Calculated properties

[r2SCAN meta-GGA] O2_i molecule in a-In-Ga-Zn-O at an In:Ga:Zn atomic ratio of 1:1:2, EF = E_CBM, with respect to O2(g) (remark: a learned potential made the glass; not checked against measurements, and a related check on crystals missed; without dispersion): SD of E_f over sites next to voids (q = -2) = 0.56 eV
[r2SCAN meta-GGA] N2_i molecule in a-In-Ga-Zn-O at an In:Ga:Zn atomic ratio of 1:1:4, EF = E_CBM, with respect to N2(g) (remark: a learned potential made the glass; not checked against measurements; without dispersion): SD of E_f over sites next to voids (q = 0) = 0.28 eV